formula & space group & system & theory & result \\
\hline
intermediate in the aqueous cleavage of the Si-N bond of Si(OSiH3)2(OH)-NHSiH3 (a cluster model of silicon oxynitride) by HF2⁻ & - & 3 further explicit waters, etchant at 1 mol/L, associative path; at this point: adduct & ωB97M-V/SMD//B3LYP-D4 & Si–N(leaving group) Wiberg bond index 0.41; IAO atomic charge at the Si centre 1.88 e; net atomic charge of the leaving N from IAO population analysis -0.94 e; Wiberg bond index (WBI) for the new Si-F bond 0.49 \\
wurtzite ZnO & P6$_{3}$mc & substitutional carbon impurity at the oxygen site (C$_{\mathrm{O}}$), charge -1, spin 1/2, about C1 symmetry, nucleus: Zn with 1 C at 1.95 Å and 3 O at 1.98 to 2.04 Å, 1.95 Å from the atom with the most spin & HSE06 & quadrupole coupling constant of ⁶⁷Zn -21.8 MHz; EFG asymmetry parameter η 0.27; atomic spin population (Voronoi partitioning) 0.044 electrons; atomic s spin population ρ$_{s}$ (PAW sphere) 0.007 electrons; p-orbital spin population in the atom's PAW sphere 0.012 electrons; N$_{d}$↑ − N$_{d}$↓ in the atom's PAW sphere 0.020 electrons \\